First-principles data

Mg5PdZn4 [P4/mmm] by DFT-r2SCAN -> average QTAIM charge of Mg 1.55 e, average QTAIM charge of Pd -1.87 e, average QTAIM charge of Zn -1.47 e
NiP2W [P63/mmc, No. 194] by DFT-r2SCAN -> average QTAIM charge of W 1.05 e, average QTAIM charge of Ni 0.22 e, average QTAIM charge of P -0.63 e
C10H16N6NiO6 [P21/c, No. 14] by r2SCAN+rVV10 -> average QTAIM charge of Ni 1.27 e, average QTAIM charge of C 0.76 e, average QTAIM charge of O -0.98 e, average QTAIM charge of N -1.00 e, average QTAIM charge of H 0.18 e
CdCl6Ir [C2, No. 5] by r2SCAN+rVV10 -> average QTAIM charge of Cd 1.20 e, average QTAIM charge of Ir 1.23 e, average QTAIM charge of Cl -0.41 e
Br8Na2NbTl [P-1, No. 2] by r2SCAN+rVV10 -> average QTAIM charge of Na 0.89 e, average QTAIM charge of Tl 0.71 e, average QTAIM charge of Nb 2.14 e, average QTAIM charge of Br -0.58 e
LiLaW2O8 [P-1] by DFT-r2SCAN -> average QTAIM charge of Li 0.91 e, average QTAIM charge of La 2.31 e, average QTAIM charge of W 3.08 e, average QTAIM charge of O -1.17 e
Pt2Se3Tl [P-3m1, No. 164] by DFT-r2SCAN -> average QTAIM charge of Tl 0.57 e, average QTAIM charge of Pt -0.01 e, average QTAIM charge of Se -0.19 e
Mg2In4Ga [P1] by DFT-r2SCAN -> average QTAIM charge of Mg 1.39 e, average QTAIM charge of In -0.60 e, average QTAIM charge of Ga -0.39 e
BaCaNi [P21/m, No. 11] by r2SCAN+rVV10 -> average QTAIM charge of Ba 0.74 e, average QTAIM charge of Ca 0.77 e, average QTAIM charge of Ni -1.50 e
F6GeTe2Zn3 [C2, No. 5] by DFT-r2SCAN -> average QTAIM charge of Zn 0.91 e, average QTAIM charge of Ge 2.80 e, average QTAIM charge of Te -0.48 e, average QTAIM charge of F -0.76 e
HfSe5Sr2Zn [Cmc21, No. 36] by r2SCAN+rVV10 -> average QTAIM charge of Sr 1.52 e, average QTAIM charge of Zn 0.77 e, average QTAIM charge of Hf 2.12 e, average QTAIM charge of Se -1.19 e
Ca2RhSn8 [P4/mmm, No. 123] by DFT-r2SCAN -> average QTAIM charge of Ca 1.34 e, average QTAIM charge of Rh -0.86 e, average QTAIM charge of Sn -0.23 e
Ga5InMg7 [Imm2, No. 44] by DFT-r2SCAN -> average QTAIM charge of Mg 1.26 e, average QTAIM charge of In -0.80 e, average QTAIM charge of Ga -1.58 e
As2O7Sn [P21/c, No. 14] by DFT-r2SCAN -> average QTAIM charge of Sn 2.72 e, average QTAIM charge of As 2.89 e, average QTAIM charge of O -1.22 e
Li3N4O12Tl [R32, No. 155] by DFT-r2SCAN -> average QTAIM charge of Li 0.93 e, average QTAIM charge of Tl 0.89 e, average QTAIM charge of N 0.90 e, average QTAIM charge of O -0.61 e
BaMgPd2 [R-3m, No. 166] by DFT-r2SCAN -> average QTAIM charge of Ba 1.22 e, average QTAIM charge of Mg 1.43 e, average QTAIM charge of Pd -1.33 e
Pt9Sr2Y [R-3m, No. 166] by DFT-r2SCAN -> average QTAIM charge of Sr 1.38 e, average QTAIM charge of Y 1.96 e, average QTAIM charge of Pt -0.52 e
FeMgO8P2Sr [P-1, No. 2] by r2SCAN+U -> average QTAIM charge of Sr 1.71 e, average QTAIM charge of Mg 1.78 e, average QTAIM charge of Fe 1.51 e, average QTAIM charge of P 3.87 e, average QTAIM charge of O -1.59 e
As2Fr3O8Y [P-3m1, No. 164] by DFT-r2SCAN -> average QTAIM charge of Fr 0.88 e, average QTAIM charge of Y 2.34 e, average QTAIM charge of As 2.80 e, average QTAIM charge of O -1.32 e
Ge3Ir4MgY2 [P-4m2, No. 115] by DFT-r2SCAN -> average QTAIM charge of Y 1.84 e, average QTAIM charge of Mg 1.58 e, average QTAIM charge of Ir -1.42 e, average QTAIM charge of Ge 0.14 e
AlBi2Fr2Li [Ibam, No. 72] by r2SCAN+rVV10 -> average QTAIM charge of Fr 0.66 e, average QTAIM charge of Li 0.87 e, average QTAIM charge of Al 1.33 e, average QTAIM charge of Bi -1.76 e
Na3Fe2PdO6 [C2/m] by r2SCAN+U -> average QTAIM charge of Na 0.86 e, average QTAIM charge of Fe 1.88 e, average QTAIM charge of Pd 1.16 e, average QTAIM charge of O -1.25 e
Ca4Cu5P6 [Cmcm, No. 63] by DFT-r2SCAN -> average QTAIM charge of Ca 1.41 e, average QTAIM charge of Cu 0.19 e, average QTAIM charge of P -1.10 e
Zr2Co3 [Cmce] by DFT-r2SCAN -> average QTAIM charge of Zr 1.42 e, average QTAIM charge of Co -0.95 e